Simulation summary

an adlayer of NO on Ru(0001), 1.02 nm² cell by rev-vdW-DF2 -> average adsorption energy per adsorbate at a coverage of 1.0 nm⁻² (negative if bound) -2.86 eV, average adsorption energy per adsorbate at a coverage of 3.9 nm⁻² (negative if bound) -2.78 eV, average adsorption energy per adsorbate at a coverage of 7.9 nm⁻² (negative if bound) -2.70 eV, average adsorption energy per adsorbate at a coverage of 9.8 nm⁻² (negative if bound) -2.65 eV, average adsorption energy per adsorbate at a coverage of 11.8 nm⁻² (negative if bound) -2.63 eV, average adsorption energy per adsorbate at a coverage of 13.8 nm⁻² (negative if bound) -2.49 eV